Ga$_2$O$_3$ (amorphous), Ga atom (neighbours O at 1.85, 1.87, 1.95 and 1.96 Å; H at 2.00 Å; nearest metal Ga at 3.12 Å; 1.83 Å from the defect) at an O vacancy holding one H (charge 0; as H on metal; the missing O was bonded to 3 Ga; nearest metals Ga at 1.8 Å, Ga at 2.0 Å, Ga at 2.6 Å, Ga at 2.7 Å and Ga at 3.0 Å) by r²SCAN (remark: not checked against measurements; a learned potential made the glass; it may ionize in a larger cell; this method's Ga and In couplings were 30 to 70% too small in two measured radicals; the isotropic part lacks core polarization; this form is never the stable one in HSE06) -> ⁶⁹Ga isotropic hyperfine coupling constant 299 MHz, principal hyperfine parameter A$_{ii}$(⁶⁹Ga), smallest by absolute value 293 MHz, intermediate-magnitude ⁶⁹Ga A-tensor principal component 294 MHz, ⁶⁹Ga hyperfine principal value (largest in magnitude) 310 MHz
InGaZnO$_4$ (amorphous), Ga atom (neighbours O at 1.84, 1.84 and 1.85 Å; nearest metal Ga at 2.98 Å; 1.76 Å from the defect) with the most spin in its sphere at an O vacancy (charge +1; the missing O was bonded to 2 Ga and 1 Zn; nearest metals Ga at 1.8 Å, Ga at 1.8 Å, Zn at 2.4 Å, Ga at 3.9 Å and In at 3.9 Å) by r²SCAN (remark: not checked against measurements; a learned potential made the glass; this method's Ga and In couplings were 30 to 70% too small in two measured radicals; the isotropic part lacks core polarization; this form is never the stable one in HSE06) -> ⁶⁹Ga isotropic hyperfine coupling constant 836 MHz, principal hyperfine parameter A$_{ii}$(⁶⁹Ga), smallest by absolute value 781 MHz, intermediate-magnitude ⁶⁹Ga A-tensor principal component 786 MHz, ⁶⁹Ga hyperfine principal value (largest in magnitude) 942 MHz
a-GaZnO (Ga:Zn = 5:1), Ga atom (neighbours O at 1.82, 1.82 and 1.90 Å; H at 1.98 Å; nearest metal Ga at 2.73 Å; 1.61 Å from the defect) at an O vacancy holding one H (charge 0; as H on metal; the missing O was bonded to 3 Ga and 1 Zn; nearest metals Ga at 1.6 Å, Ga at 1.9 Å, Ga at 2.3 Å, Zn at 2.7 Å and Ga at 3.4 Å) by HSE06 on r2SCAN geometries (remark: not checked against measurements; a learned potential made the glass; this method's Ga and In couplings were 30 to 70% too small in two measured radicals; the isotropic part lacks core polarization; this form is never the stable one in HSE06) -> ⁶⁹Ga isotropic hyperfine coupling constant 506 MHz, principal hyperfine parameter A$_{ii}$(⁶⁹Ga), smallest by absolute value 467 MHz, intermediate-magnitude ⁶⁹Ga A-tensor principal component 474 MHz, ⁶⁹Ga hyperfine principal value (largest in magnitude) 579 MHz
a-GaZnO (Ga:Zn = 1:1), Ga atom (neighbours O at 1.85, 1.85 and 1.85 Å; nearest metal Ga at 2.80 Å; 1.7 Å from the defect) with the most spin in its sphere at an O vacancy (charge +1; the missing O was bonded to 2 Ga and 2 Zn; nearest metals Ga at 1.7 Å, Zn at 2.0 Å, Ga at 2.5 Å, Zn at 2.7 Å and Zn at 2.9 Å) by r²SCAN (remark: not checked against measurements; a learned potential made the glass; this method's Ga and In couplings were 30 to 70% too small in two measured radicals; the isotropic part lacks core polarization; this form is never the stable one in HSE06) -> ⁶⁹Ga isotropic hyperfine coupling constant 1850 MHz, principal hyperfine parameter A$_{ii}$(⁶⁹Ga), smallest by absolute value 1783 MHz, intermediate-magnitude ⁶⁹Ga A-tensor principal component 1785 MHz, ⁶⁹Ga hyperfine principal value (largest in magnitude) 1983 MHz
amorphous mixed oxide of indium, gallium and zinc in the atomic proportions 1:3:2, Ga atom (neighbours O at 1.80, 1.83 and 1.89 Å; nearest metal Ga at 3.17 Å; 1.89 Å from the defect) with the most spin in its sphere at an O vacancy (charge +1; the missing O was bonded to 2 Ga and 1 Zn; nearest metals Ga at 1.9 Å, Zn at 2.0 Å, Ga at 2.2 Å, Ga at 3.7 Å and Zn at 3.9 Å) by r²SCAN (remark: not checked against measurements; a learned potential made the glass; this method's Ga and In couplings were 30 to 70% too small in two measured radicals; the isotropic part lacks core polarization; this form is never the stable one in HSE06) -> ⁶⁹Ga isotropic hyperfine coupling constant 858 MHz, principal hyperfine parameter A$_{ii}$(⁶⁹Ga), smallest by absolute value 807 MHz, intermediate-magnitude ⁶⁹Ga A-tensor principal component 808 MHz, ⁶⁹Ga hyperfine principal value (largest in magnitude) 957 MHz
amorphous In-Ga oxide (In:Ga = 1:5), Ga atom (neighbours O at 1.84, 1.88, 1.99, 1.99 and 2.05 Å; nearest metal Ga at 2.78 Å; 4.8 Å from the defect) at an O vacancy (charge +1; the missing O was bonded to 3 Ga; nearest metals Ga at 1.8 Å, Ga at 1.8 Å, Ga at 2.0 Å, Ga at 3.3 Å and Ga at 3.5 Å) by LAK on r2SCAN geometries (remark: not checked against measurements; a learned potential made the glass; the isotropic part lacks core polarization; this form is never the stable one in HSE06) -> ⁶⁹Ga isotropic hyperfine coupling constant 37.9 MHz, principal hyperfine parameter A$_{ii}$(⁶⁹Ga), smallest by absolute value 34.6 MHz, intermediate-magnitude ⁶⁹Ga A-tensor principal component 34.8 MHz, ⁶⁹Ga hyperfine principal value (largest in magnitude) 44.3 MHz
amorphous In-Ga-Zn oxide (In:Ga:Zn = 1:3:6), Ga atom (neighbours O at 1.82, 1.83, 1.90 and 1.91 Å; nearest metal Zn at 2.70 Å; 5.14 Å from the defect) at an O vacancy (charge +1; the missing O was bonded to 1 In and 2 Zn; nearest metals In at 2.0 Å, Zn at 2.5 Å, Zn at 2.9 Å, Zn at 2.9 Å and Zn at 3.0 Å) by HSE06 on r2SCAN geometries (remark: not checked against measurements; a learned potential made the glass; it may ionize in a larger cell; this method's Ga and In couplings were 30 to 70% too small in two measured radicals; the isotropic part lacks core polarization; this form is never the stable one in HSE06) -> ⁶⁹Ga isotropic hyperfine coupling constant 46.5 MHz, principal hyperfine parameter A$_{ii}$(⁶⁹Ga), smallest by absolute value 44.4 MHz, intermediate-magnitude ⁶⁹Ga A-tensor principal component 44.7 MHz, ⁶⁹Ga hyperfine principal value (largest in magnitude) 50.2 MHz
amorphous Ga-Zn oxide (Ga:Zn = 2:1), Ga atom (neighbours O at 1.81, 1.82 and 1.84 Å; nearest metal Ga at 2.75 Å; 2.63 Å from the defect) at an O vacancy (charge +1; the missing O was bonded to 3 Ga; nearest metals Ga at 1.5 Å, Ga at 2.2 Å, Ga at 2.6 Å, Zn at 3.3 Å and Ga at 3.3 Å) by HSE06 on r2SCAN geometries (remark: not checked against measurements; a learned potential made the glass; this method's Ga and In couplings were 30 to 70% too small in two measured radicals; the isotropic part lacks core polarization; this form is never the stable one in HSE06) -> ⁶⁹Ga isotropic hyperfine coupling constant 858 MHz, principal hyperfine parameter A$_{ii}$(⁶⁹Ga), smallest by absolute value 797 MHz, intermediate-magnitude ⁶⁹Ga A-tensor principal component 800 MHz, ⁶⁹Ga hyperfine principal value (largest in magnitude) 977 MHz
amorphous mixed oxide of indium, gallium and zinc in the atomic proportions 1:4:1, Ga atom (neighbours O at 1.78, 1.82 and 1.83 Å; nearest metal Ga at 3.18 Å; 2.06 Å from the defect) at an O vacancy (charge +1; the missing O was bonded to 3 Ga; nearest metals Ga at 1.7 Å, Ga at 2.1 Å, Ga at 2.4 Å, Ga at 3.4 Å and In at 3.6 Å) by r²SCAN (remark: not checked against measurements; a learned potential made the glass; this method's Ga and In couplings were 30 to 70% too small in two measured radicals; the isotropic part lacks core polarization; this form is never the stable one in HSE06) -> ⁶⁹Ga isotropic hyperfine coupling constant 858 MHz, principal hyperfine parameter A$_{ii}$(⁶⁹Ga), smallest by absolute value 817 MHz, intermediate-magnitude ⁶⁹Ga A-tensor principal component 818 MHz, ⁶⁹Ga hyperfine principal value (largest in magnitude) 937 MHz
amorphous mixed oxide of indium, gallium and zinc in the atomic proportions 1:2:1, Ga atom (neighbours O at 1.88, 1.88, 1.92, 2.07 and 2.21 Å; nearest metal In at 3.17 Å; 2.52 Å from the defect) at interstitial H (charge 0; as H on metal; nearest metals Zn at 1.7 Å, Ga at 2.5 Å, Ga at 2.8 Å, Ga at 2.9 Å and In at 2.9 Å) by HSE06 on r2SCAN geometries (remark: a learned potential made the glass; this method's Ga and In couplings were 30 to 70% too small in two measured radicals; the isotropic part lacks core polarization; this form is never the stable one in HSE06) -> ⁶⁹Ga isotropic hyperfine coupling constant -25.1 MHz, principal hyperfine parameter A$_{ii}$(⁶⁹Ga), smallest by absolute value -24.5 MHz, intermediate-magnitude ⁶⁹Ga A-tensor principal component -25.2 MHz, ⁶⁹Ga hyperfine principal value (largest in magnitude) -25.6 MHz
amorphous Ga-Zn oxide (Ga:Zn = 1:2), Ga atom (neighbours O at 1.82, 1.83, 1.87 and 1.91 Å; nearest metal Zn at 3.02 Å; 5.03 Å from the defect) at an O vacancy (charge +1; the missing O was bonded to 1 Ga and 2 Zn; nearest metals Ga at 1.7 Å, Zn at 1.9 Å, Zn at 2.3 Å, Ga at 3.0 Å and Ga at 3.5 Å) by r²SCAN (remark: not checked against measurements; a learned potential made the glass; this method's Ga and In couplings were 30 to 70% too small in two measured radicals; the isotropic part lacks core polarization; this form is never the stable one in HSE06) -> ⁶⁹Ga isotropic hyperfine coupling constant 42.9 MHz, principal hyperfine parameter A$_{ii}$(⁶⁹Ga), smallest by absolute value 41.2 MHz, intermediate-magnitude ⁶⁹Ga A-tensor principal component 41.3 MHz, ⁶⁹Ga hyperfine principal value (largest in magnitude) 46.2 MHz